Calculated properties

* Ga$_2$Te$_3$Se$_2$ in #12: SCAN+rVV10 formation energy from the elements -0.30 eV/atom
* Al in #157, In$_{\mathrm{Al}}$ (site 1 of 4), 1/54 substitution: DFT-LDA (remark: doubtful) average DOS within approximately ±0.4 eV of the Fermi level 0.452 states/eV per atom
* Sr3Nb4O12 in Im-3, neutral Nb vacancy, 38-atom cell: r2SCAN meta-GGA mean outward displacement of first-shell atoms from the defect site 0.131 Å, largest host-atom relaxation distance 0.362 Å
* Fe$_3$Pt$_2$Pd$_2$Ni$_3$ in #99, Co$_{\mathrm{Ni}}$ (next to 4 Fe, 4 Ni and 4 Pt), with 6.67% cobalt: DFT (PBEsol) average DOS within approximately ±0.4 eV of the Fermi level 1.067 states/eV per atom, degree of spin polarisation around E$_F$ -45.72 %, total magnetic moment per cell 59.53 μ_B, highest spin magnetic moment among all atomic sites 2.964 μ_B
* SnPbSeTe in #119: rSCAN (remark: doubtful: the cell and its end members may not have kept one structure) Pb$_2$SeTe–Sn$_2$SeTe mixing energy (I41/amd endmembers as reference) 6.405 meV/atom
* α-GeSe in Pnma, Fe substituting for Ge, 1 in 16: r2SCAN+rVV10 (remark: doubtful: two programs disagree under rVV10) substitution energy 0.66 eV
* corundum-type In$_2$S$_3$, (10$\bar{1}$0)-oriented surface, 3.8 Å thick film: r2SCAN meta-GGA valence band maximum below the vacuum level 6.61 eV
* ordered W$_{0.5}$Mo$_{0.5}$S$_{0.5}$Te$_{1.5}$ in #11, ultrathin sheet, 2L: TPSS valence band maximum below the vacuum level 4.38 eV
* Ta$_2$AuAl in #71, Li$_{\mathrm{Au}}$, 1/9 substitution: optPBE-vdW (remark: doubtful: it includes the strain energy of another functional's geometry) substitution energy 1.44 eV
* wurtzite-stannite Cu$_2$MnSiS$_4$, Sb$_{\mathrm{S}}$ (site 2 of 3), 1/16 substitution: PBEsol+DMFT largest lasting magnetic moment of any d shell in the paramagnetic regime 4.777 μ_B, maximum equal-time d-shell moment 4.801 μ_B
* Co$_2$PtNi$_4$ in #44: DFT (PBEsol) computed band-gap energy 0.00 eV
* ordered Mg$_2$Si$_{0.25}$Sn$_{0.75}$ in #221: DFT (PBEsol) aggregate compressional wave velocity V$_P$ 5.085 km s⁻¹, aggregate shear-wave velocity V$_S$ 2.978 km s⁻¹, Debye temperature (elastic) 338.9 K